[DFT-r2SCAN] S2 Se1 Sn3 (C2/m): average volume per atom = 25.4 Å3/atom